First-principles data

When hexagonal SnZnCd in P-6m2 (under 8 GPa pressure) is calculated with GGA-PBE, the volume is 20.0 Å³/atom.
We ran MACE-MPA-0 (machine-learned potential) on V2Mn3CoGa2 in R3m and found that its volume is 12.3 Å³/atom.
We ran PET-MAD-S 1.6 (machine-learned potential) on rhombohedral CuLi4F5 in R-3m and found that its volume is 8.6 Å³/atom.
When monoclinic AgLiCS3 in Cc is calculated with revPBE, the volume is 20.6 Å³/atom.
When orthorhombic ordered Ba0.5Sr0.5Zr0.5Hf0.5O3 in Pmmm is calculated with GGA-PBEsol, the volume is 14.2 Å³/atom.
We ran bond-order (force field) on rhombohedral ordered CdSe0.25Te0.75 in R3m and found that its volume is 32.3 Å³/atom.
We ran GGA-PBE on γ′-Fe4C (uniaxial [110] strain of +0.8%) and found that its volume is 10.7 Å³/atom.
When trigonal ScGe2SbTe5 in P3m1 (-3% biaxial strain parallel to (0001)) is calculated with rev-vdW-DF2, the volume is 28.1 Å³/atom.
We ran GGA-PBE on monoclinic ordered Hf0.5Ti0.5Mo in P2/m and found that its volume is 17.2 Å³/atom.
When monoclinic ZrSc2BaS4 in C2/m is calculated with GGA-PBE, the volume is 22.4 Å³/atom.
We ran GGA-PBEsol on tetragonal In3P2Sb in I-4m2 and found that its volume is 28.3 Å³/atom.
We ran PET-OMAD-S (machine-learned potential) on tetragonal Bi6GaTl5 in I4/mmm and found that its volume is 28.8 Å³/atom.